Q: What does DFT-r2SCAN give for cubic Co₄MnSc (F4̄3m)?
A: The local magnetic moment on Sc is -0.38 μB, the local magnetic moment on Mn is 3.84 μB and the local magnetic moment on Co is 1.82 μB.

Q: What does DFT-r2SCAN give for orthorhombic CoCuLa₂Mg₄ (Amm2)?
A: The copper 3d occupation number per atom is 9.8 and the occupied Cu 3d band center relative to the Fermi level is -3.20 eV.

Task: estimate the DFT-r2SCAN result for orthorhombic Al₂Ca₆Sb (Immm).
Answer: interband imaginary permittivity ε″ at 3 eV 6.5 and interband imaginary permittivity ε″ at 5 eV 4.9

Q: What does DFT-r2SCAN give for Y3PdAg2In3 (P-62m)?
A: The ρλ along the worst axis is 35.2 ×10⁻¹⁶ Ω m².

Q: What does DFT-r2SCAN give for monoclinic Pd₅Sb₂ (C2/m)?
A: The ρλ along the worst axis is 17.4 ×10⁻¹⁶ Ω m².

Q: What does DFT-r2SCAN give for orthorhombic F₅KMgTl₂ (Immm)?
A: The average Bader volume per K atom is 20.2 Å³, the average Bader volume per Tl atom is 28.3 Å³, the average Bader volume per Mg atom is 4.3 Å³ and the average Bader volume per F atom is 14.8 Å³.

Task: estimate the DFT-r2SCAN result for tin-119 Mössbauer spectra of orthorhombic Ni₂SnY₂ (Immm).
Answer: isomeric shift of Sn referred to CaSnO₃ or SnO₂ 1.55 mm/s, Mössbauer quadrupole splitting of tin -0.19 mm/s, Vzz at the Sn nucleus 2.19 ×10²¹ V/m² and asymmetry parameter of the electric field gradient at Sn 0.61

Q: What does DFT-r2SCAN give for tetragonal BiLa₅Pd₂ (I4/mcm)?
A: The Vzz at the Pd nucleus is -2.68 ×10²¹ V/m², the asymmetry parameter of the electric field gradient at Pd is 0.53, the Pd quadrupolar coupling magnitude is 42.8 MHz, the highest pure quadrupole resonance frequency of palladium is 12.2 MHz, the Vzz at the Bi nucleus is -3.68 ×10²¹ V/m² and the asymmetry parameter of the electric field gradient at Bi is 0.00.